DFT results

r2SCAN run on alpha-quartz SiO2 [P3221], N on O's site next to interstitial H, charge 0, atom: Si with 3 O at 1.62 Å and 1 N at 1.69 Å, 1.7 Å from the defect finished: Si Bader charge q (ground state) = 3.20 e, shift in the QTAIM atomic charge of Si from its value in the defect-free crystal = -0.03 e
r2SCAN on r2SCAN+rVV10 geometries run on adsorbate-free Si(100) with buckled Si-Si dimers in a p(2×2) arrangement, surface Si atom (bonded to 3 Si, and to Ru of the adsorbate; 0.2 Å below the adsorbate-free surface's top heavy atom) beside intact adsorbed RuCp2, surface coverage 0.85 nm⁻² (remark: partly dissociated, with a bond stretched by over 18%) finished: ground-state q_Bader(Si) = 0.44 e, final-state partial charge on Si from Bader analysis, including the charge of the core hole = -1.02 e
r2SCAN on r2SCAN+rVV10 geometries run on bare CoSi2(111), ending in a Si-Co-Si trilayer, surface Si atom (bonded to 3 Co and Si, and to N of the adsorbate; 1.4 Å below the adsorbate-free surface's top heavy atom) beside adsorbed atomic N, coverage 0.91 per nm² (remark: a bond of the surface opens) finished: ground-state q_Bader(Si) = 1.07 e, final-state partial charge on Si from Bader analysis, including the charge of the core hole = 0.10 e
r2SCAN on r2SCAN+rVV10 geometries run on hydroxylated monoclinic HfO2(-111), with 2.3 terminal OH and 2.3 bridging OH per nm², Si atom (in C3H7Cl2Si; bonded to C and 2 Cl, and to O of the surface) of reacted Si(nPr)Cl3 (split into C3H7Cl2Si (on Hf and O) and Cl (on Hf)), coverage 0.76 per nm² (remark: other products may be lower) finished: ground-state q_Bader(Si) = 2.91 e, final-state partial charge on Si from Bader analysis, including the charge of the core hole = 2.36 e, Bader electrons gained by the adsorbate upon core-hole creation (overestimates the charge transfer) = 0.31
r2SCAN run on amorphous SiO2 between Mo(110) electrodes with 1.8 more O per nm², Si atom (bonded to 3 O at 1.66 to 1.67 Å and 1 Mo at 2.62 Å; 2.1 Å into the amorphous SiO2 from the electrode's outer plane) in a stack (remark: one small model of the interface; the stack has a lower, rebuilt form) finished: q_Bader(Si) in the ground state = 2.21 e, electron gain on the core-hole atom in bands within about 1 eV of the Fermi level = 0.03
r2SCAN run on 4H-CSi, nearest-neighbor Vac_C–Vac_C pair, polytype 4H, defect charge -2, C position with 4-fold Si coordination at 1.89 Å (remark: the vacancy's electrons may be shared out unevenly) finished: net atomic charge from Bader analysis for one Si atom 1.0 Å from the center of the defect = 1.09 e, net atomic charge from Bader analysis for one Si atom 2.2 Å from the center of the defect = 1.89 e, Bader charge on a single Si atom at 2.3 Å from the defect centre, the lower of 2 distinct values there = 1.81 e, partial charge q from Bader analysis of one Si atom 2.3 Å away from the defect center, the higher in signed value of 2 types there = 1.88 e, net atomic charge from Bader analysis for one Si atom 2.4 Å from the center of the defect = 1.78 e, Bader charge on a single C atom at 2.6 Å from the defect centre, the lower of 2 distinct values there = -2.70 e
r2SCAN on r2SCAN+rVV10 geometries run on amorphous Si3N4 bearing 4.3 NH2 groups and 4.3 NH groups per square nanometer, surface Si atom (bonded to 3 N, and to F of the adsorbate; 1.9 Å below the adsorbate-free surface's top heavy atom) beside reacted XeF2 (split into Xe (with no bond to the surface) and 2 × F (on Si)), surface coverage 0.86 nm⁻² (remark: one small patch, and a learned potential made the glass; the surface is metastable, as it has a lower form; other products may be lower) finished: ground-state q_Bader(Si) = 3.11 e, final-state partial charge on Si from Bader analysis, including the charge of the core hole = 3.08 e
r2SCAN on r2SCAN+rVV10 geometries run on clean Ru(0001), Si atom (in H3NSi3; bonded to H and N, and to 2 Ru of the surface; one of 2 alike) of reacted trisilylamine (split into H6NSi3 (on Ru) and 3 × H (on Ru)), surface coverage 0.99 nm⁻² (remark: other products may be lower) finished: ground-state q_Bader(Si) = 2.02 e, final-state partial charge on Si from Bader analysis, including the charge of the core hole = 1.09 e, Bader electrons gained by the adsorbate upon core-hole creation (overestimates the charge transfer) = 1.58
r2SCAN on r2SCAN+rVV10 geometries run on bare TiN(100), Si atom (bonded to O and 3 C) of intact adsorbed SiMe3(OMe), coverage 0.86 per nm² finished: ground-state q_Bader(Si) = 2.89 e
r2SCAN on r2SCAN+rVV10 geometries run on bare, unpassivated (0001) surface of the α polymorph of Al2O3, Si atom (bonded to H and 3 Cl, and to O of the surface) of intact adsorbed SiHCl3, surface coverage 0.73 nm⁻² (remark: at best metastable, as a reacted form is lower; a bond of the surface opens) finished: ground-state q_Bader(Si) = 2.93 e, final-state partial charge on Si from Bader analysis, including the charge of the core hole = 2.37 e, Bader electrons gained by the adsorbate upon core-hole creation (overestimates the charge transfer) = 0.31
r2SCAN on r2SCAN+rVV10 geometries run on amorphous InGaZnO4 with 6.9 OH per nm², Si atom (bonded to 2 H and 2 Cl, and to O of the surface) of intact adsorbed SiH2Cl2, coverage 0.86 per nm² (remark: one small patch, and a learned potential made the glass; the surface is metastable, as it has a lower form; at best metastable, as a reacted form is lower) finished: ground-state q_Bader(Si) = 2.78 e, final-state partial charge on Si from Bader analysis, including the charge of the core hole = 2.09 e, Bader electrons gained by the adsorbate upon core-hole creation (overestimates the charge transfer) = 0.26
r2SCAN on r2SCAN+rVV10 geometries run on gaseous trimethoxy(phenyl)silane (SiPh(OMe)3), Si atom (bonded to 3 O and C), isolated gas-phase molecule finished: ground-state q_Bader(Si) = 3.10 e, final-state partial charge on Si from Bader analysis, including the charge of the core hole = 2.97 e
r2SCAN on r2SCAN+rVV10 geometries run on bare NiSi(010), in the setting Pnma, whose b is the shortest axis, surface Si atom (bonded to 4 Ni and Si, and to O of the adsorbate; 0.2 Å above the adsorbate-free surface's top heavy atom) beside intact adsorbed N2O, coverage 0.89 per nm² (remark: the thin slab distorts; the surface is metastable, as it has a lower form; at best metastable, as a reacted form is lower; a bond of the surface opens) finished: ground-state q_Bader(Si) = 1.00 e, final-state partial charge on Si from Bader analysis, including the charge of the core hole = 0.31 e
r2SCAN on r2SCAN+rVV10 geometries run on clean Mo(110), Si atom (bonded to C and 3 Cl) of intact adsorbed Si(nPr)Cl3, surface coverage 0.89 nm⁻² (remark: at best metastable, as a reacted form is lower) finished: ground-state q_Bader(Si) = 2.79 e, final-state partial charge on Si from Bader analysis, including the charge of the core hole = 1.78 e, Bader electrons gained by the adsorbate upon core-hole creation (overestimates the charge transfer) = 0.81
r2SCAN on r2SCAN+rVV10 geometries run on H:Si0.5Ge0.5(100)-(2×1) with both atoms of every dimer singly H-terminated, surface Si atom (bonded to H, Si and Ge, and to O of the adsorbate; level with the adsorbate-free surface's top heavy atom) beside reacted SOCl2 (split into ClOS (on Si) and Cl (on Ge)), surface coverage 0.82 nm⁻² (remark: one random arrangement of the alloy; other products may be lower) finished: ground-state q_Bader(Si) = 1.51 e, final-state partial charge on Si from Bader analysis, including the charge of the core hole = 0.64 e